We ran DFT-LDA on cubic CaCdNi4O8 [F-43m] and found that its magnetic moment is 0.26 μB per atom.
When tetragonal CoTeVO6 [P4_2nm] is calculated with PBE+U, the magnetic moment is 0.44 μB per atom.
We ran PBE+D3(BJ) on trigonal VSbCl [P3m1] (on the lattice of TaSbCl) and found that its magnetic moment is 0.37 μB per atom.
When rhombohedral MnWF6 [R-3] (+1.6% biaxial strain in the (0001) plane) is calculated with PW91, the magnetic moment is 0.38 μB per atom.
We ran DFT (PBEsol) on tetragonal W2CoAl5 [P4/mmm] and found that its magnetic moment is 0.20 μB per atom.
When rhombohedral Y2FeAl3 [R-3m] is calculated with LDA (VWN), the magnetic moment is 0.31 μB per atom.
When tetragonal LaMn2Ge2 [I4/mmm] (-4.5% biaxial strain in the (001) plane, other dimensions held) is calculated with DFT-LDA, the magnetic moment is 0.62 μB per atom. Experimentally, unstrained LaMn2Ge2 (ThCr2Si2 type, I4/mmm) has a saturation moment per atom of 0.6 μB (powder, 4.2 K, at 20 kOe, Faraday method).
When monoclinic La2NiSnO6 [P2_1/c] (spins ferromagnetic) is calculated with r2SCAN+rVV10, the magnetic moment is 0.20 μB per atom.